Calculated properties

We ran r2SCAN+rVV10 on 2H-WS$_2$ (P63/mmc) with 6.25% of the S atoms replaced by N (2.3×10²¹ cm⁻³) (bulk layered crystal, periodic array of neutral dopants, at the undoped r2SCAN+rVV10 lattice, site symmetry 3m) (remark: not checked against measurements) and found that its mean NN distance d$_{NN}$ of N is 2.009 angstrom, its displacement of the N atom from its ideal lattice site is 0.52 angstrom and its ⟨d$_{NN}$⟩ of the replaced atom in the pure host is 2.409 angstrom.
We ran r2SCAN+rVV10 on 2H-WSe$_2$ (P63/mmc) with a substitutional N_Se density of 6.7×10²⁰ cm⁻³ (2.08% of the Se sublattice) (bulk layered crystal, periodic array of neutral dopants, at the undoped r2SCAN+rVV10 lattice, site symmetry 3m) (remark: not checked against measurements) and found that its mean NN distance d$_{NN}$ of N is 2.011 angstrom, its displacement of the N atom from its ideal lattice site is 0.74 angstrom, its magnetic moment per dopant atom is 0.31 μB and its ⟨d$_{NN}$⟩ of the replaced atom in the pure host is 2.533 angstrom.
When 4H-SiC (P63mc) with N on 1.56% of the C sites (7.6×10²⁰ cm⁻³) (periodic array of neutral dopants, site beside 4 Si (quasi-cubic), at the undoped r2SCAN lattice, site symmetry 3m) is calculated with DFT-r2SCAN (remark: not checked against measurements; another form is close in energy, and other methods may prefer it), the mean NN distance d$_{NN}$ of N is 1.914 angstrom, the minimum nearest-neighbor bond length d$_{min}$ of N is 1.913 angstrom, the maximum nearest-neighbor (NN) distance d$_{max}$ of N is 1.914 angstrom, the displacement of the N atom from its ideal lattice site is 0.00 angstrom, the ⟨d$_{NN}$⟩ of the replaced atom in the pure host is 1.887 angstrom and the mean stress-free linear lattice strain is -0.051 %.
We ran DFT-r2SCAN on 3C-SiC (space group F-43m) doped with 3.0×10²¹ cm⁻³ N occupying 6.25% of the C sites (neutral dopants in a periodic supercell, lattice constants fixed at the undoped r2SCAN values, -43m site symmetry) (remark: not checked against measurements) and found that its mean NN distance d$_{NN}$ of N is 1.911 angstrom, its displacement of the N atom from its ideal lattice site is 0.00 angstrom and its ⟨d$_{NN}$⟩ of the replaced atom in the pure host is 1.887 angstrom.
We ran DFT-r2SCAN on the F-43m SiGe host with nitrogen incorporated at 1.56% of the germanium lattice positions (3.7×10²⁰ cm⁻³) (long-range-ordered alloy, periodic impurities in the neutral charge state, lattice vectors from r2SCAN before doping, defect point group 3m) (remark: not checked against measurements) and found that its mean NN distance d$_{NN}$ of N is 2.184 angstrom, its minimum nearest-neighbor bond length d$_{min}$ of N is 1.849 angstrom, its maximum nearest-neighbor (NN) distance d$_{max}$ of N is 3.191 angstrom, its displacement of the N atom from its ideal lattice site is 0.62 angstrom, its magnetic moment per dopant atom is 1 μB and its ⟨d$_{NN}$⟩ of the replaced atom in the pure host is 2.402 angstrom.
We ran DFT-r2SCAN on 3C-SiC (space group F-43m) doped with 1.8×10²¹ cm⁻³ N occupying 3.7% of the C sites (neutral dopants in a periodic supercell, lattice constants fixed at the undoped r2SCAN values, -43m site symmetry) (remark: not checked against measurements) and found that its mean NN distance d$_{NN}$ of N is 1.916 angstrom, its displacement of the N atom from its ideal lattice site is 0.00 angstrom and its ⟨d$_{NN}$⟩ of the replaced atom in the pure host is 1.887 angstrom.
When 3C-SiC (F-43m) with N on 0.926% of the C sites (4.5×10²⁰ cm⁻³) (periodic array of neutral dopants, at the undoped r2SCAN lattice, site symmetry -43m) is calculated with DFT-r2SCAN (remark: not checked against measurements), the mean NN distance d$_{NN}$ of N is 1.911 angstrom, the displacement of the N atom from its ideal lattice site is 0.00 angstrom and the ⟨d$_{NN}$⟩ of the replaced atom in the pure host is 1.887 angstrom.